compound	space group	system	method	remark	result
amorphous HfO2 with 6.7 OH per nm²	-	reaction HfCl4 → HfCl3* + Cl* at a full inhibitor layer of (dimethylamino)trimethylsilane (bound by SiMe3(NMe2) + H* → SiC3H9* + C2H7N; 2.5 per nm²), less one molecule per cell,, 1.19 nm² cell, gas at 10 Pa	transition-state theory on HSE06-D3(BJ)//r2SCAN+rVV10	not checked against measurements; an unconfirmed saddle; one patch of a glass that a learned potential made; with estimated vibrations	Arrhenius activation energy of the reaction from the adsorbed state at 250 °C 1.07 eV; log10(k/s⁻¹) from the adsorbed state at 250 °C 2.4; log10(forward TOF / s⁻¹) at 250 °C, without the back reaction 2.4
HNEt2 adsorbed on bare Mo(110)	-	coverage 0.89 per nm², intact	vdW-DF2	the same calculation in r2SCAN+rVV10 missed its lab check	electronic adsorption energy ΔE_ads, exothermic negative -0.96 eV
In-Ga-Zn oxide (amorphous, 1:3:2 metal atomic ratio)	-	O atom (bonded to 1 In, 1 Ga and 1 Zn at 1.84 to 2.05 Å), defect-free, quenched sample 5	HSE06 on r2SCAN geometries	such values missed their lab check; a learned potential made the glass; the sign means little, as η is near 1	¹⁷O quadrupolar coupling constant C_Q 4.84 MHz
diamond cubic Si	Fd-3m	Ta on Si's site, net spin 0 μB at charge +1 and 1 μB at charge 0	HISS	such values missed their lab check	photon energy of vertical emission on electron capture at charge +1, if radiative 0.41 eV; vertical photoionization energy for hole emission from charge state +1 1.00 eV
the gas-phase dissociation Co(O)H → CoO + H	-	-	ωB97M-V//ωB97X-D3(BJ)	not checked against measurements	bond strength (BDE, 0 K) 2.42 eV
bare (111)-oriented rhodium surface	-	C atom (bonded to 3 H and N; one of 8 alike) of intact adsorbed Hf(NMe2)4, coverage 1.01 per nm²	PBEsol ΔSCF on r2SCAN+rVV10 geometries	its lab check passed, but had no case like this	binding energy of the C 1s photoemission line (zero at the Fermi level, calibrated using one measured line) 285.26 eV
isolated neutral Zr–Cs atom pair	-	lowest electronic state found, head-on collision, by centre-of-mass energy	scalar-relativistic ωB97M-V	not checked against measurements	r_min(E = 1 eV) 2.410 Å; r_min(E = 3 eV) 2.189 Å; r_min(E = 10 eV) 1.900 Å; r_min(E = 30 eV) 1.609 Å; r_min(E = 100 eV) 1.278 Å; r_min(E = 300 eV) 0.981 Å
a 4-atom Ir cluster on bare IrO2(110)	-	unreacted with the surface	PBEsol	the same calculation in r2SCAN+rVV10 missed its lab check; may include a change of the surface itself; the thin slab distorts	energy of the heaped or upright form less the flat-lying form 0.71 eV